DFT results

β-Si3N4 (P63/m), Ge on N's site, on the N site with 3 Si neighbours at a mean 1.74 Å, net spin 1 μB at charge 0 and 0 μB at charge -1, in a metastable form at charge 0
functional: HSE06 + one-dimensional multiphonon theory
remark: one charge is never the lowest (negative U); it has rearranged away from the named sites; the carrier changes its orbital on the way; one vibration describes it poorly; depends on where the coupling is taken; such values missed their lab check badly, and real capture can be far faster
σ_n (direct multiphonon, 300 K, q = 0): 3.9e-24 cm²
σ_n (direct multiphonon, 450 K, q = 0): 2.6e-23 cm²
C_n (300 K, direct multiphonon capture, defect charge q = 0 before capture): 5.4e-17 cm³/s
E_a of the electron capture cross section around 300 K, defect initially in charge state 0: 0.11 eV

baddeleyite-type hafnium(IV) oxide, Ti dopant on a Hf site (Ti_Hf), spin magnetic moments of 0 and 1 μB in charge states 0 and -1, respectively
functional: DD-r2SCAN + one-dimensional multiphonon theory with HSE06 coupling
remark: such values missed their lab check badly, and real capture can be far faster
σ_n (direct multiphonon, 300 K, q = 0): 1.4e-18 cm²